Calculated properties

compound	space group	case	method	remark	result
diamond cubic Si	Fd-3m	Pt on Si's site, charge -1, spin 1/2, about C1 symmetry, nucleus: Si with 1 Pt at 2.34 Å and 3 Si at 2.34 to 2.38 Å, 2.34 Å from the atom with the most spin	r²SCAN on HSE06 geometries	not the lowest state that a search found; the ground state is unsure	net spin on the atom (in its Voronoi cell) 0.171 electrons
orthorhombic NiSrGe	Pnma	crystal structure from r2SCAN, cell edges b, a, c in order of increasing length	HSE06 + Boltzmann transport with a constant mean free path	not checked against measurements	transverse orbital magnetoresistance Δρ/ρ (averaged over three axes, with field times mean free path at 100 T nm) 1.4 %; transverse orbital magnetoresistance Δρ/ρ (averaged over three axes, with field times mean free path at 1000 T nm) 56 %; longitudinal orbital magnetoresistance Δρ/ρ (averaged over three axes, with field times mean free path at 100 T nm) 0.50 %; longitudinal orbital magnetoresistance Δρ/ρ (averaged over three axes, with field times mean free path at 1000 T nm) 15 %
β-Si3N4	-	iron interstitial, charge +2, spin 2, about Ci symmetry, nucleus: Si with 4 N at 1.72 to 1.78 Å, 3.47 Å from the atom with the most spin, mean of 2 alike, the 3rd highest in isotropic coupling's size of 3 such	HSE06	the isotropic part lacks core polarization	isotropic ²⁹Si hyperfine coupling a -0.12 MHz; axial ²⁹Si hyperfine coupling b (A∥ = a + 2b) -0.35 MHz
Ge(001)-(2×1):H surface	-	band of the symmetric Ge-H stretch of GeH2 bonded to two Ge (2 modes per cell) at the reacting site before the step H* + H* → H2(g) (with both atoms from the first of two neighbouring top atoms that aren't dimerised (GeH-H and GeH-H); each site atom also has an outer H), A_cell = 2.6 nm²	rev-vdW-DF2	-	mean length of the stretching bonds 1.554 Å
isolated Co adatom on Mo(110) under 1.5% biaxial compressive strain	-	-	transition-state theory on PBEsol with r²SCAN+rVV10's prefactor	not checked against measurements; functionals disagree on its spin	rate per path of hopping in the easiest direction (25 °C) 1300 s⁻¹; rate per path of hopping in the easiest direction (100 °C) 97000 s⁻¹; rate per path of hopping in the easiest direction (250 °C) 1.3e+07 s⁻¹; rate per path of hopping in the easiest direction (400 °C) 2e+08 s⁻¹
Al0.67Sc0.33N (wurtzite), La content 12.5% of cation sites	-	no applied stress, one SQS realization with cell contents Al26Sc16La6N48	r²SCAN+rVV10	-	effective coordination number of Al 3.9; mean bond length of Al 1.921 Å; effective coordination number of Sc 4.1; mean bond length of Sc 2.106 Å; effective coordination number of La 4.2; mean bond length of La 2.355 Å
hydrogen interstitial (H_i) in low-density amorphous InGaZnO4, density 5.53 g/cc	-	model 5 (168 atoms/cell)	HSE06 + transition-state theory with r²SCAN prefactors	a learned potential made the glass; the activation energy is too high, to judge by measurements	log10 of the defect's diffusivity in cm²/s (charge +1, at 100 °C) -21.4; log10 of the defect's diffusivity in cm²/s (charge +1, at 200 °C) -17.2; log10 of the defect's diffusivity in cm²/s (charge +1, at 300 °C) -14.5; log10 of the defect's diffusivity in cm²/s (charge +1, at 400 °C) -12.6
amorphous mixed oxide of indium, gallium and zinc in the atomic proportions 2:1:2	-	In atom (bonded to 5 O; 3.70 Å from the defect) at interstitial H (charge +1; as a hydroxyl; nearest metals Ga at 2.3 Å, Ga at 2.5 Å, Zn at 2.7 Å, Ga at 3.3 Å and In at 3.3 Å)	r2SCAN	such values missed their lab check, which had only other elements; a learned potential made the glass; includes a lasting rearrangement of the glass	quadrupole coupling C_Q of ¹¹⁵In -184 MHz; field-gradient asymmetry η 0.69